crystal, system, functional, average distance between the defect Al atom and 2 neighboring O atoms [angstrom], F–Al bond length at the defect [angstrom]
C-type scandium oxide, "Al–F defect pair (Al_Sc–F_O), charge 0, C1 symmetry", RPBE at r²SCAN's lattice, 1.913, 2.004